DFT results

1. ZrHgS2 (space group R-3m), (11-20) surface, 3.6 Å film: HSE06 E_surf 0.35 J/m²
2. FrTl2Cl3 (space group I4/mmm): rev-vdW-DF2 hole effective mass (harmonic mean over directions) 0.879 m₀
3. ScBN2 (space group P3m1): HSE06 calculated band gap 3.36 eV
4. Rh6CoNiAl8 (space group I4/mmm): MACE-MPA-0 (machine-learned potential) bulk modulus B 196 GPa
5. TiCo3 (0001) (space group P63/mmc), film thickness 10.3 Å: PBEsol electronic density of states near the Fermi level (within about 0.2 eV) 1.223 states/eV per atom, degree of spin polarisation around EF -50.36 %, maximum site-projected spin moment 1.312 μ_B
6. In4Ga2AlAs7 (space group Cm), neutral As vacancy (site 1 of 7), 42-atom cell, from the pure elements: LDA (remark: doubtful: it includes the strain energy of another functional's geometry) E_form 2.55 eV
7. Sc2IrPt (110) (space group P4/mmm), film thickness 9.1 Å: r2SCAN (remark: doubtful) electronic density of states near the Fermi level (within about 0.2 eV) 0.601 states/eV per atom
8. scheelite HfGeO4: rev-vdW-DF2 calculated widest DOS gap near the Fermi level EF 4.371 eV, calculated E_LUMO − E_HOMO 4.371 eV